With RPBE, we obtain for B diffusion along the Σ13 (510)[001] symmetric tilt grain boundary in bcc Mo (remark: the same calculation in r2SCAN missed its lab check) an excess energy of B on a substitutional site over the most favorable B configuration there of 1.80 eV and a relative energy of interstitial B, referenced to the most stable B state there of 0.00 eV.
Calculations on B diffusion along the coincidence interface of Rh(111) with Si-terminated 3C-SiC(111) (matched at 4:3 surface cells, rotated by 30°, SiC strained by 0.7% and 0.7%) with RPBE (remark: the same calculation in r2SCAN missed its lab check; an idealized interface) yield an excess energy of B on a substitutional site over the most favorable B configuration there of 1.13 eV and a relative energy of interstitial B, referenced to the most stable B state there of 0.00 eV.
Calculations on B migration along the Σ5 (210)[001] symmetric tilt grain boundary in fcc Rh with RPBE (remark: the same calculation in r2SCAN missed its lab check) yield an excess energy of B on a substitutional site over the most favorable B configuration there of 1.07 eV and a relative energy of interstitial B, referenced to the most stable B state there of 0.00 eV.